ordered Ga0.5Al0.5N in P3m1, +0.5% biaxial strain in the (0001) plane by BLYP -> strain-induced change in total energy 0.692 meV atom⁻¹, mean in-plane stress (negative in compression) 2.047 GPa
ordered Mg0.5Hg0.25Zn0.25O in P4mm by DFT (r2SCAN) (remark: doubtful) -> DOS near E_F (about ±0.2 eV) 0.023 states/eV per atom